## amorphous InGaZnO4 (cooled at 3 K/ps), In atom (bonded to 6 O; 3.97 Å from the defect) at an O vacancy (charge 0; the missing O was bonded to 1 In, 1 Ga and 2 Zn; nearest metals Ga at 1.5 Å, Zn at 1.5 Å, In at 2.2 Å, Zn at 2.5 Å and Zn at 3.6 Å)
LAK on r2SCAN geometries results
remark: such values missed their lab check, which had only other elements; a learned potential made the glass
¹¹⁵In quadrupolar coupling constant C_Q: -294 MHz